First-principles data

1. Zn2Ni3CoSc6 (space group No. 107): r2SCAN+rVV10 density of states within about 0.4 eV of the Fermi energy 0.629 states/eV per atom
2. GaIn2Y6P3 (space group No. 12): r2SCAN density of states within about 0.4 eV of the Fermi energy 0.440 states/eV per atom
3. BiSn3Cd3As2Sb3 (space group No. 8): r2SCAN density of states within about 0.4 eV of the Fermi energy 0.136 states/eV per atom, highest Gamma-point phonon wavenumber of the calculated cell 220.2 cm⁻¹, mixing enthalpy with respect to R3m CdSnAsSb and R3m CdSnBiSb -1.788 meV atom⁻¹
4. Hf3Sr3Sb2P4 (space group No. 2), on the lattice of Ba3Hf3Sb2P4: r2SCAN+SOC density of states within about 0.4 eV of the Fermi energy 0.155 states/eV per atom
5. Mn2VTa (space group No. 65): AM05 density of states within about 0.4 eV of the Fermi energy 0.501 states/eV per atom
6. Ca6La3SrBa2 (space group No. 107), +3% biaxial strain in the (110) plane: r2SCAN density of states within about 0.4 eV of the Fermi energy 1.445 states/eV per atom, strain energy per atom 5.393 meV atom⁻¹, avg. in-plane stress (+ = tension) 0.646 GPa
7. ZnRu3SiGe (space group No. 139): r2SCAN+SOC density of states within about 0.4 eV of the Fermi energy 0.580 states/eV per atom
8. PtNiCr2N (space group No. 123): r2SCAN+rVV10 density of states within about 0.4 eV of the Fermi energy 0.823 states/eV per atom, spin polarization near EF 41.99 %, maximum atom-resolved spin moment 2.929 μ_B